Computed values

crystal & symmetry & system & method & remark & magnetic moment per atom [μ_B/atom] \\
\hline
FeCo2Pt & - & (100) film, about 7 Å thick & DFT-r2SCAN & - & 1.81 \\
NaNiO$_2$(010) & P2$_1$/c & 9.0-Å-thick slab & DFT-HSE06 & - & 0.25 \\
IrCoGa$_2$ & P4/mmm & - & DFT-r2SCAN & - & 0.15 \\
NiGaO3 & R-3 & - & DFT-PBEsol & - & 0.20 \\
ZrVTe$_4$ & P2/m & two-dimensional crystal, 1L & HSE06+D3(BJ) & - & 0.27 \\
Na2UO3 & C2/m & - & DFT-HSE06 & - & 0.33 \\
NaGdSe$_2$ & R-3m & - & PBEsol+D3(BJ)+U+SOC & - & 1.74 \\
RbNdO$_2$ & R-3m & - & DFT-r2SCAN & - & 0.75 \\
NaFeF3 & Pnma & (001) surface, 8.1 Å film & DFT-HSE06 & - & 0.80 \\
Co$_3$PtPd$_2$(100) & C2/m & 5.5-Å-thick slab & DFT-HSE06 & doubtful: the cells may be in different spin or electronic states, so their differences needn't come from the stated change & 1.17 \\
VCdI$_4$ & C2/m & two-dimensional crystal, 1L & HSE06+D3 & - & 0.50 \\
Sr$_2$GdO$_4$(010) & Pbam & 10.0-Å-thick slab & HSEsol & - & 0.86 \\
RhPtNi$_2$(100) & I-4m2 & 3.6-Å-thick slab & DFT-PBEsol & - & 0.61 \\
DyAu2Al2 & P4/nmm & - & BLYP+U+SOC & - & 1.01 \\
Co$_6$Cu$_2$AgAl$_6$ & Fmmm & - & DFT-PBEsol & - & 0.46 \\
GdCuOSe(100) & P4/nmm & 3.9-Å-thick slab & DFT-HSE06 & - & 1.75 \\
Co$_2$Ge$_3$O$_8$ & C2/m & - & DFT (LDA) & - & 0.46 \\
CrSiTe$_3$ & R-3 & two-dimensional crystal, 2-layer & rSCAN & - & 0.60 \\
FeCo$_4$PdPt$_5$Cu & Pm & - & DFT-PBEsol & - & 1.05 \\
BaCoO8Te2 & C2/m, #12 & - & DFT-r2SCAN & - & 0.25 \\
RuCo$_2$Ni$_3$Al$_6$(100) & P2/m & 18.1-Å-thick slab & DFT-r2SCAN & - & 0.11 \\
FeCu$_2$Al$_4$(11-20) & R-3m & 10.2-Å-thick slab & DFT-PBEsol & - & 0.05 \\
IrNi$_3$Cu$_2$ & P-3m1 & - & DFT (LDA) & doubtful & 0.15 \\
CoPd$_5$Cu$_6$Sn$_4$ & Fmmm & - & DFT-HSE06 & - & 0.12 \\
FeRh2Co & I-4m2 & - & BLYP & - & 1.06 \\
RbNdS$_2$ & R-3m & - & PBEsol+SOC & - & 0.74 \\
MnCo$_2$Pd$_3$Ni$_9$ & Cm & - & DFT-r2SCAN & - & 0.95 \\
MnFe$_7$(100) & Cmmm & 4.2-Å-thick slab & HSE12s & - & 3.28 \\
FeCo$_2$(110) & C2/m & 6.8-Å-thick slab & DFT-r2SCAN & doubtful: this method may have relaxed the cell to another structure than the given one & 2.28 \\
IrNi(10-10) & R-3m & 5.3-Å-thick slab & vdW-DF & - & 0.23 \\
BaVF$_6$ & R-3 & - & DFT-PBEsol & - & 0.12 \\
Sc$_2$FeCo$_3$ & P6$_3$/mmc & - & PBEsol+SOC & - & 0.66 \\